Compound	Space group	System	Theory	Result	experiment
Zn2MgO3	Cm, no. 8	[100] axis strained uniaxially by +2.4%	rigid-ion Morse (force field)	energy relative to the unstrained cell 1.993 meV/atom; uniaxial stress, positive in tension 2.306 GPa	-
tetragonal zirconium oxide	-	-	HSE06@PBE	theoretical smallest direct gap 6.204 eV	ZrO2 (tetragonal, P42/nmc): smallest direct gap 5.87 eV (film, nanostructure, 5 nm layers in Al2O3 nanolaminate, Al2O3 absorption subtracted, optical transmission and reflection)